Calculated properties

Task: estimate the transition-state theory on r2SCAN+rVV10 result for the reaction [C4H9S]* + MoOF4 → F* + [C4H9S]MoOF3* at a full inhibitor layer of butanethiol (bound by BuSH → C4H9S* + ½ H2; 5.9 per nm²) on bare Mo(110) (1.54 nm² cell, gas at 10 Pa) (remark: not checked against measurements; from a constrained structure, not a true saddle; the adsorbed precursor is ionized, so this holds only at about one per cell; the product can fall back, so it assumes a further step that takes 1 s; the top may be a constrained point on the way into the layer; with estimated vibrations).
Answer: base-10 logarithm of the per-site net rate in s⁻¹ at 250 °C, assuming no competing reactions -5.5, base-10 logarithm of the per-site net rate in s⁻¹ at 400 °C, assuming no competing reactions -7.2 and base-10 logarithm of the per-site net rate in s⁻¹ at 550 °C, assuming no competing reactions -8.3

Q: What does transition-state theory on rev-vdW-DF2//r2SCAN+rVV10 give for the reaction AcOH → OAc* + H* (by O-H scission, opening one of the surface's Si-O bonds; AcOH = acetic acid) on amorphous SiO2 with 4.1 OH/nm² (1.45 nm² cell, gas at 10 Pa) (remark: this method missed its lab check on sticking probabilities; a lower path may exist; one patch of a glass that a learned potential made; the product can fall back, so it assumes a further step that takes 1 s; the slab has a lower form; with estimated vibrations)?
A: The base-10 logarithm of the per-site net rate in s⁻¹ at 150 °C, assuming no competing reactions is -7.0, the base-10 logarithm of the per-site net rate in s⁻¹ at 250 °C, assuming no competing reactions is -8.2, the base-10 logarithm of the per-site net rate in s⁻¹ at 350 °C, assuming no competing reactions is -9.2 and the base-10 logarithm of the per-site net rate in s⁻¹ at 450 °C, assuming no competing reactions is -9.9.

Task: estimate the transition-state theory on ωB97M-V//r2SCAN+rVV10 result for the reaction Mo(CO)6 → MoC6O6(NH2)* (in which the surface's Si-N bond parts, with what it took from the surface in brackets) at a full inhibitor layer of acetic acid (bound by AcOH + NH2* → C2H3O2* + NH3; 4.3 per nm²), less one molecule per cell, on non-crystalline Si3N4 with 4.3 surface NH2 and 4.3 surface NH per square nanometer (1.16 nm² cell, gas at 10 Pa) (remark: not checked against measurements; its edge-sharing tetrahedra may be unusually reactive; one patch of a glass that a learned potential made; the slab has a lower form; with estimated vibrations).
Answer: base-10 logarithm of the per-site net rate in s⁻¹ at 150 °C, assuming no competing reactions -14.6, base-10 logarithm of the per-site net rate in s⁻¹ at 250 °C, assuming no competing reactions -11.9 and base-10 logarithm of the per-site net rate in s⁻¹ at 350 °C, assuming no competing reactions -10.1

Q: What does transition-state theory on optB88-vdW//r2SCAN+rVV10 give for the reaction Ru(chd)(CO)3 → C9H7O3Ru* + H* (by C-H scission, with the H going to the surface's N; Ru(chd)(CO)3 = tricarbonyl(1,3-cyclohexadiene)ruthenium) on clean TiN(100) (1.16 nm² cell, gas at 10 Pa) (remark: r2SCAN+rVV10 missed its lab check on sticking probabilities; the product can fall back, so it assumes a further step that takes 1 s; with estimated vibrations)?
A: The base-10 logarithm of the per-site net rate in s⁻¹ at 150 °C, assuming no competing reactions is -12.9, the base-10 logarithm of the per-site net rate in s⁻¹ at 250 °C, assuming no competing reactions is -13.3, the base-10 logarithm of the per-site net rate in s⁻¹ at 350 °C, assuming no competing reactions is -13.6 and the base-10 logarithm of the per-site net rate in s⁻¹ at 450 °C, assuming no competing reactions is -13.8.

Task: estimate the transition-state theory on rev-vdW-DF2//r2SCAN+rVV10 result for the reaction Mo(CO)6 → Mo(CO)5* + CO* at a full inhibitor layer of butyltrihydroxysilane (bound by Si(nBu)(OH)3 → SiC4H11O3* + ½ H2; 5.4 per nm²) on bare W(110) (1.48 nm² cell, gas at 10 Pa) (remark: not checked against measurements; a structure isn't fully relaxed; from a constrained structure, not a true saddle; the final products' energy is unknown; the inhibitors move aside, over an unknown barrier; with estimated vibrations).
Answer: base-10 logarithm of the per-site net rate in s⁻¹ at 150 °C, assuming no competing reactions -98.1, base-10 logarithm of the per-site net rate in s⁻¹ at 250 °C, assuming no competing reactions -79.8 and base-10 logarithm of the per-site net rate in s⁻¹ at 350 °C, assuming no competing reactions -67.4

Q: What does transition-state theory on rev-vdW-DF2//r2SCAN+rVV10 give for the reaction [C2H3O2]* + Ru(tmm)(CO)3 → [C2H3O2]Ru(tmm)(CO)2* + CO (Ru(tmm)(CO)3 = tricarbonyl(trimethylenemethane)ruthenium) at a full inhibitor layer of acetic acid (bound by AcOH + OH* → C2H3O2* + H2O; 4.1 per nm²) on amorphous MoO3, OH coverage 4.1 nm⁻² (native MoOx model) (1.46 nm² cell, gas at 10 Pa) (remark: not checked against measurements; a structure isn't fully relaxed; from a constrained structure, not a true saddle; one patch of a glass that a learned potential made; the reference layer relaxed to a lower form; with estimated vibrations)?
A: The base-10 logarithm of the per-site net rate in s⁻¹ at 150 °C, assuming no competing reactions is -17.2, the base-10 logarithm of the per-site net rate in s⁻¹ at 250 °C, assuming no competing reactions is -14.1 and the base-10 logarithm of the per-site net rate in s⁻¹ at 350 °C, assuming no competing reactions is -11.9.

Task: estimate the transition-state theory on rev-vdW-DF2//r2SCAN+rVV10 result for the reaction O-H* + MoO2Cl2 → O-MoO2Cl* + HCl at a full inhibitor layer of (dimethylamino)trimethylsilane (bound by SiMe3(NMe2) + H* → SiC3H9* + C2H7N; 2.5 per nm²) on amorphous Si2N2O with 1.7 NH2, 3.4 OH and 3.4 NH per nm² (1.18 nm² cell, gas at 10 Pa) (remark: not checked against measurements; its edge-sharing tetrahedra may be unusually reactive; one patch of a glass that a learned potential made; the slab has a lower form; with estimated vibrations).
Answer: base-10 logarithm of the per-site net rate in s⁻¹ at 250 °C, assuming no competing reactions -12.1, base-10 logarithm of the per-site net rate in s⁻¹ at 400 °C, assuming no competing reactions -9.7 and base-10 logarithm of the per-site net rate in s⁻¹ at 550 °C, assuming no competing reactions -8.2

Task: estimate the transition-state theory on r2SCAN+rVV10 result for the reaction HfCp(NMe2)3 → Hf(C5H5)(NMe2)2* + NMe2* (HfCp(NMe2)3 = (cyclopentadienyl)tris(dimethylamido)hafnium) at a full inhibitor layer of hexafluoroacetylacetone (enol) (bound by Hhfac → C5HO2F6* + ½ H2; 2.7 per nm²), less one molecule per cell, on bare Cu(111) (1.48 nm² cell, gas at 10 Pa) (remark: not checked against measurements; an unconfirmed saddle; the inhibitors move aside, over an unknown barrier; the product can fall back, so it assumes a further step that takes 1 s; with estimated vibrations).
Answer: base-10 logarithm of the per-site net rate in s⁻¹ at 150 °C, assuming no competing reactions -16.7, base-10 logarithm of the per-site net rate in s⁻¹ at 250 °C, assuming no competing reactions -16.8 and base-10 logarithm of the per-site net rate in s⁻¹ at 350 °C, assuming no competing reactions -16.8

Task: estimate the transition-state theory on r2SCAN+rVV10 result for the reaction [C4H12NSi]* + Mo(cht)(CO)3 → [C4H12NSi]Mo(cht)(CO)2* + CO (Mo(cht)(CO)3 = tricarbonyl(cycloheptatriene)molybdenum) at a full inhibitor layer of bis(dimethylamino)dimethylsilane (bound by SiMe2(NMe2)2 + H* → SiC4H12N* + C2H7N; 1.8 per nm²) on amorphous Al2O3 with 7.2 OH/nm² (1.11 nm² cell, gas at 10 Pa) (remark: not checked against measurements; a spectator ligand has slipped on or left its metal; an unconfirmed saddle; one patch of a glass that a learned potential made; the slab has a lower form; with estimated vibrations).
Answer: base-10 logarithm of the per-site net rate in s⁻¹ at 150 °C, assuming no competing reactions -16.5, base-10 logarithm of the per-site net rate in s⁻¹ at 250 °C, assuming no competing reactions -13.7 and base-10 logarithm of the per-site net rate in s⁻¹ at 350 °C, assuming no competing reactions -11.9

Task: estimate the transition-state theory on optB88-vdW//r2SCAN+rVV10 result for the reaction Ru(tmm)(CO)3 → Ru(tmm)(CO)2* + CO* (Ru(tmm)(CO)3 = tricarbonyl(trimethylenemethane)ruthenium) at a full inhibitor layer of acetylacetone (enol) (bound by Hacac → C5H7O2* + ½ H2; 2.7 per nm²), less one molecule per cell, on Co(0001) (clean surface) (1.47 nm² cell, gas at 10 Pa) (remark: not checked against measurements; a higher saddle may lie on the way; from a constrained structure, not a true saddle; the product can fall back, so it assumes a further step that takes 1 s; with estimated vibrations).
Answer: base-10 logarithm of the per-site net rate in s⁻¹ at 150 °C, assuming no competing reactions -8.7, base-10 logarithm of the per-site net rate in s⁻¹ at 250 °C, assuming no competing reactions -7.2 and base-10 logarithm of the per-site net rate in s⁻¹ at 350 °C, assuming no competing reactions -6.3

Task: estimate the transition-state theory on r2SCAN+rVV10 result for the reaction O-H* + Hf(MeCp)2Me2 → O-Hf(MeCp)2Me* + CH4 (Hf(MeCp)2Me2 = dimethylbis(methylcyclopentadienyl)hafnium) at a full inhibitor layer of bis(dimethylamino)dimethylsilane (bound by SiMe2(NMe2)2 + H* → SiC4H12N* + C2H7N; 1.7 per nm²), less one molecule per cell, on amorphous HfO2 with 6.7 OH per nm² (1.19 nm² cell, gas at 10 Pa) (remark: not checked against measurements; one patch of a glass that a learned potential made; with estimated vibrations).
Answer: base-10 logarithm of the per-site net rate in s⁻¹ at 150 °C, assuming no competing reactions -0.3, base-10 logarithm of the per-site net rate in s⁻¹ at 250 °C, assuming no competing reactions -0.6 and base-10 logarithm of the per-site net rate in s⁻¹ at 350 °C, assuming no competing reactions -0.9

Task: estimate the transition-state theory on r2SCAN+rVV10 result for the reaction Ru(tmm)(CO)3 → Ru(CO)3* + tmm* (Ru(tmm)(CO)3 = tricarbonyl(trimethylenemethane)ruthenium) at a full inhibitor layer of aniline (bound by aniline → C6H6N* + H*; 4.5 per nm²) on bare TiSi2 (C54) (001) (1.57 nm² cell, gas at 10 Pa) (remark: not checked against measurements; from a constrained structure, not a true saddle; the final products' energy is unknown; the inhibitors move aside, over an unknown barrier; the slab has a lower form; with estimated vibrations).
Answer: base-10 logarithm of the per-site net rate in s⁻¹ at 150 °C, assuming no competing reactions -44.0, base-10 logarithm of the per-site net rate in s⁻¹ at 250 °C, assuming no competing reactions -36.0 and base-10 logarithm of the per-site net rate in s⁻¹ at 350 °C, assuming no competing reactions -30.6